InAl2Ga3N6 [No. 6]
functional: PBE
average distance from Ga to its 4 nearest neighbors: 1.983 angstrom
average distance from Al to its 4 nearest neighbors: 1.921 angstrom

TaWS4, sheet
functional: PBE
workfunction: 5.8 eV

rock-salt MgS [No. 225], (001)-oriented surface, t_film = 7.8 Å
functional: HSE06@PBE
calculated lowest direct bandgap: 4.312 eV

KSrCl3 [No. 127]
functional: PBE
atomic volume: 34 A^3/atom